{"formula": "BaAu2SiSe4", "sg": "I222, orthorhombic", "xc": "DFT-PBEsol", "hole mass (harmonic mean over directions) [m_e]": 0.321, "shear modulus (Hill average) [GPa]": 9.65, "Young's modulus (Hill average) [GPa]": 26.39, "Poisson's ratio (Hill average)": 0.368, "longitudinal speed of sound in a polycrystal [km/s]": 2.587}
{"formula": "PtTe", "case": "(101) film, film thickness ~14 Å", "xc": "BEEF-vdW", "density of states within about 0.2 eV of the Fermi level [states/eV per atom]": 0.107}
{"formula": "MoNbSe4", "sg": "Pmma, orthorhombic", "xc": "rev-vdW-DF2", "density of states within about 0.4 eV of the Fermi level [states/eV per atom]": 0.582}
{"formula": "In8Se3S", "sg": "Cm", "xc": "DFT-PBEsol", "energy of formation [eV per atom]": -0.30}
{"formula": "FePt2Ni8", "sg": "C2/m, monoclinic", "xc": "DFT-PBEsol", "energy of formation [eV per atom]": -0.06}
{"formula": "Mg2Au4AgAl", "sg": "R-3m, rhombohedral", "case": "neutral missing Mg atom, 32 atoms per supercell", "xc": "DFT-r2SCAN", "remark": "doubtful: the result may have an error that comes from the set-up or the analysis", "mean outward shift of the defect site's first shell of neighbours [Å]": -0.094}
{"formula": "MgLaNiAl", "sg": "Cmc21, orthorhombic", "xc": "r2SCAN+rVV10", "energy of formation [eV per atom]": -0.39}
{"formula": "HfTaSnSe6", "sg": "Cm, monoclinic", "case": "neutral missing Se atom (next to 2 Hf and 1 Ta), 27-atom cell, chemical potentials of the pure elements", "xc": "BEEF-vdW", "remark": "doubtful: it includes the strain energy of another functional's geometry", "defect formation energy [eV]": 1.92}
{"formula": "SrMgZn2F8", "sg": "Cmmm, orthorhombic", "case": "(010) slab, d_slab = 10.6 Å", "xc": "DFT-PBEsol", "electron affinity [eV]": 3.18}
{"formula": "Bi4Si3O12", "sg": "I-43d", "case": "Cd substituting for Si, 1 in 6", "xc": "mTASK", "net spin moment of the cell [μB]": 2.002, "largest spin moment on one atom [μB]": 0.154}
{"formula": "PdCu8", "sg": "I4/mmm, tetragonal", "xc": "SevenNet-0 (machine-learned potential)", "volume [Å³ per atom]": 12.2}
{"formula": "Hf2Ta3VC6", "sg": "C2/m, monoclinic", "xc": "DFT-PBEsol", "density of states within about 0.4 eV of the Fermi level [states/eV per atom]": 0.327}
{"formula": "BaGaAlTe4", "case": "(100) film, slab thickness of about 8 Å, indexed in the ordered cell, Te atoms nearest the surface replaced with S", "xc": "PBEsol+D3", "ionization potential [eV]": 5.50}
{"formula": "Zr3CAs", "sg": "Cmcm", "case": "(110) surface, 10.0 Å film", "xc": "DFT-r2SCAN", "density of states within about 0.2 eV of the Fermi level [states/eV per atom]": 0.658}
{"formula": "Mg4Cd6Se3STe6", "sg": "C2", "xc": "DFT-r2SCAN", "hole mass (harmonic mean over directions) [m_e]": 0.389, "energy of mixing from Mg2Cd3Se2Te3 and Mg2Cd3S2Te3 in the I-4m2 structure [meV/atom]": 0.451}
{"formula": "ScAg3Al2", "sg": "P63/mmc, hexagonal", "xc": "DFT-r2SCAN", "lattice constant a [Å]": 4.485, "lattice constant c [Å]": 12.11}